Task: estimate the MS-PBEl result for Al2AuTi3(010) surface (No. 65) (17.6 Å film).
Answer: WF 4.0 eV

Task: estimate the SG4 result for Bi substituting for Ge (site 1 of 3) in Ca2Zn3GaGe4 (C222) (1 in 12).
Answer: N(E) within ~0.4 eV of EF 0.238 states/eV per atom

Q: What does GAM give for an iridium dopant on a cobalt site in Ga3NiCo2 (No. 123) (1 in 8)?
A: The N(E) within ~0.4 eV of EF is 0.524 states/eV per atom.

Task: estimate the DFT-LDA result for In3Pt2(10-10) surface (No. 164) (11.8 Å film).
Answer: N(E) within ~0.2 eV of EF 0.395 states/eV per atom

Task: estimate the SevenNet-l3i5 (machine-learned potential) result for Sr2SiO4 (P21/m).
Answer: lowest q = 0 optical phonon frequency ν_opt (minus sign if imaginary) -34.40 cm^-1

Task: estimate the M06-2X result for Zn3MgSTe3 (No. 38).
Answer: computed VBM–CBM gap 3.9 eV

Q: What does hybrid DFT (HSE06) give for the (110) surface of VNiGe (P21/m) (11.3 Å film)?
A: The computed VBM–CBM gap is 0.0 eV.

Task: estimate the r²SCAN+SOC result for a selenium dopant on an arsenic site in In6P5As (No. 6) (1 in 4) (remark: doubtful: it includes the strain energy of another functional's geometry).
Answer: substitution energy E_sub 0.1 eV

Task: estimate the hybrid DFT (HSE06) result for ZnHgSeTe (No. 31) (remark: doubtful: it includes the strain energy of another functional's geometry).
Answer: ΔEf -0.5 eV per atom

Task: estimate the DFT (PBEsol) result for a palladium dopant on a nickel site in NiRuSrSi2 (No. 119) (1 in 5).
Answer: substitution energy E_sub -0.5 eV

Q: What does rMS-RPBEl give for TaNb2Mo5 (I4/mmm) (remark: doubtful: it includes the strain energy of another functional's geometry)?
A: The ΔEf is -0.1 eV per atom.

Task: estimate the SevenNet-l3i5 (machine-learned potential) result for Ga2InAs3(100) surface (No. 5) (12.3 Å film).
Answer: specific surface energy 0.5 J/m2

Task: estimate the DFT (PBEsol) result for the (010) surface of Cs2TlAs (P21/m) (7.5 Å film).
Answer: ionization potential 2.5 eV

Task: estimate the DFT (PBEsol) result for SnCuAu4Mg2 (No. 166).
Answer: bulk modulus B 106 GPa

Task: estimate the DFT (r2SCAN) result for Cs2PbZn2S4 (C2/m).
Answer: ΔEf -1.1 eV per atom

Q: What does PBE0 give for a neutral potassium vacancy defect in AgK2Fr3Sb2 (No. 166) (32-atom cell) (remark: doubtful: the k-mesh, or the interpolation on it, may be too coarse)?
A: The computed widest band gap in the vicinity of the Fermi level is 0.968 eV.